Computed values

Formula, Space group, Method, Result
ordered ScTa0.5Nb0.5O4, "P2, No. 3", DFT (PBEsol), lattice parameter a 4.797 Å; cell length b 5.657 Å; cell parameter along the c axis 5.077 Å; D_calc 5.928 g/cc; average nearest-neighbor distance 1.942 Å; angle β between the conventional lattice vectors a and c 91.28 °
ScInAlGaO6, "R3, No. 146", MACE-MPA-0 (machine-learned potential), G_VRH 82.24 GPa; Young's modulus (Voigt–Reuss–Hill average) 214.7 GPa; c11 322.6 GPa; c12 148.9 GPa; c13 112.2 GPa; c33 272.5 GPa